First-principles data

| Compound | Symmetry | System | experimental value | Functional | Remark | Result |
|---|---|---|---|---|---|---|
| Ge3Mn2NiPd3 | Amm2, no. 38 | - | - | WC | doubtful: it includes the strain energy of another functional's geometry | mixing energy relative to MnPdGe and NiPdGe in the P-62m structure 28.84 meV/atom |
| α-quartz O2Si | P3121, no. 152 | (0001)-oriented surface, 5.5 Å thin film | O2Si (amorphous): electron affinity = 0.9 eV (300 K, approximate) | DFT (LDA) | - | E_vac − E_CBM 5.07 eV |
| MgSSeZn | P3m1, no. 156 | (11-20)-oriented surface, 12.1 Å thin film | - | revPBE+D3(BJ) | - | E_vac − E_CBM 3.49 eV |
| Al5GaSb6 | Cm | (010) surface, 19.8 Å film | - | DFT-r2SCAN | - | specific surface energy 0.67 J/m² |
| PbCl2-type BaBr2 | - | (001)-oriented surface, 4.9 Å thin film | - | DFT-r2SCAN | - | E_vac − E_VBM 7.72 eV |
| HfS2 | - | neutral Hf vacancy (V_Hf) in a sheet, periodic cell with 36 atoms | - | HSE06@PBE | - | E_vac − E_VBM 7.01 eV |
| Bi2O2S | Fmmm, no. 69 | neutral S vacancy (V_S), relative to the pure elements, supercell of 25 atoms | - | SevenNet-0+D3(BJ) (machine-learned potential) | - | energy of formation 1.94 eV |
| SiGe | Pnma | (001) surface, 3.4 Å film, hydrogen-capped | - | HSEsol | - | E_vac − E_CBM 3.18 eV |